We ran r2SCAN on r2SCAN+rVV10 geometries on a surface Ti atom (bonded to 5 N, and to Cl of the adsorbate; 0.1 Å below the adsorbate-free surface's top heavy atom; one of 3 alike) beside intact adsorbed AlCl3 on bare TiN(100) surface (coverage 0.86 per nm²) and found that its Bader atomic charge q(Ti) in the electronic ground state is 1.81 e, its final-state Bader charge of Ti, including the core-hole charge is 1.44 e and its range of initial-state Ti 2p3/2 core-level shifts among like atoms (max − min) is 0.11 eV.